Calculated properties

With LDA, we obtain for a (112̄0) slab of GaAlAsSb (R3m) (d_slab = 6.3 Å) (remark: doubtful: it includes the strain energy of another functional's geometry) an E_surf of 0.75 J m⁻².

Calculations on a (0 0 1) slab of Pt₅Ni₄ (C2/m) (d_slab = 15.1 Å) with PET-OMat-S (machine-learned potential) yield an E_surf of 1.91 J m⁻².

With revTPSS, we obtain for a (1 1 0) slab of dilithium metasilicate (Li₂SiO₃) (Cmc2₁) (d_slab = 9.3 Å) (remark: doubtful: it includes the strain energy of another functional's geometry) an E_surf of 0.94 J m⁻².

Calculations on a (112̄0) slab of BaSrSeTe (R3m) (d_slab = 11.6 Å) with r²SCAN yield an E_surf of 0.65 J m⁻².

Calculations on the (101) surface of Y5RuIr4 (P4/mmm) (13.3 Å film) with PBEsol yield an E_surf of 2.12 J m⁻².

Calculations on the (10-11) surface of AlB2-type MgB2 (P6/mmm) (12.7 Å film) with HSE06 (remark: doubtful: it includes the strain energy of another functional's geometry) yield an E_surf of 1.88 J m⁻².

Calculations on the (100) surface of CsHg2GaSe4 (I222) (13.3 Å film) with HSE06 yield an E_surf of 0.26 J m⁻².

Calculations on a (1 0 0) slab of Co₄Ni₅ (I4/mmm) (d_slab = 3.7 Å) with HSE06 (remark: doubtful: it includes the strain energy of another functional's geometry) yield an E_surf of 1.87 J m⁻².